Na2LiPSe4(100) (I-4, no. 82), 10.7 Å film
functional: r2SCAN+D3(BJ)
EA: 3.75 eV

GaTaO4(010) (Pna21, no. 33), 9.3 Å film
functional: DFT-r2SCAN
IP: 8.33 eV

ζ′-Au5Sn(10-10), 8.8 Å film
functional: DFT-PBEsol
E_surf: 0.89 J m-2

Pt7Cu5(010) (C2/m, no. 12), 4.0 Å film
functional: DFT-HSE06
remark: doubtful: it includes the strain energy of another functional's geometry
E_surf: 1.96 J m-2

ordered Zr0.25Ti0.75N(100) (I4/mmm, no. 139), 8.6 Å film
functional: DFT-PBEsol
work function: 2.59 eV

Ga5As4Sb (I-4m2), (100) surface, 6.1 Å film
functional: DFT-HSE06
EA: 4.55 eV

BaMg2Au2 (I4/mmm, no. 139), substitutional Li on the Au site, 1 in 10
functional: DFT-PBEsol
substitution energy E_sub: 1.42 eV

Y3NiIn3Si2 (P31m, no. 157), neutral Ni antisite on the In site, 27-atom cell, from the pure elements
functional: DFT-HSE06
remark: doubtful: it includes the strain energy of another functional's geometry
formation enthalpy: -0.21 eV

ordered LiBa0.5Ca0.5P (P-3m1, no. 164), neutral P vacancy defect, 54-atom cell, from the pure elements
functional: DFT-r2SCAN
formation enthalpy: 4.27 eV

MnCoAl2 (Fm-3m, no. 225)
functional: DFT-r2SCAN
density of states N(E) averaged over approximately E_F ± 0.4 eV: 0.431 states/eV per atom
degree of spin polarisation around E_F: -19.94 %
largest on-site spin moment: 3.515 μB

Ruddlesden-Popper Ba2SnO4, substitutional Cu on the Sn site, 1 in 5
functional: PBEsol0
computed widest DOS gap near the Fermi level E_F: 2.739 eV
computed gap between the highest occupied and lowest unoccupied levels: 2.220 eV
net spin magnetic moment per cell: 1 μB
largest on-site spin moment: 0.555 μB

In3GaPSb3 (Cm)
functional: SevenNet-l3i5 (machine-learned potential)
bulk modulus K: 43 GPa

CsK2At3(10-10) (P-3m1, no. 164), 18.1 Å film
functional: DFT-r2SCAN
IP: 4.58 eV

Ta6NbN7 (Amm2, no. 38), neutral N interstitial, 28-atom cell
functional: DFT-PBEsol
density of states N(E) averaged over approximately E_F ± 0.4 eV: 0.163 states/eV per atom

Zr2AgSe4 (I41/amd, no. 141), substitutional Hf on the Zr site, 1 in 8
functional: DFT-r2SCAN
lattice parameter along the a axis: 7.914 Å
cell parameter along the c axis: 11.23 Å
⟨d⟩ from the doped site to its 6 NNs: 2.687 Å
volumetric strain based on volume per atom: -0.228 %

Zn2OS(110) (I-42d, no. 122), 3.5 Å film
functional: rMS-RPBEl
computed minimum direct band gap: 2.966 eV